Task: estimate the DFT (PBEsol) result for WTiO4 (space group Cmmm) (+4.5% shear strain between [010] and [100]).
Answer: DOS within ~0.2 eV of EF 0.585 states/eV per atom, E(ε) − E(0) 3.187 meV atom⁻¹ and shearing stress 2.132 GPa

Task: estimate the DFT (PBE) result for ZrSi2CGe2 (space group P3m1) (remark: doubtful: it includes the strain energy of another functional's geometry).
Answer: heat of formation 0.14 eV/atom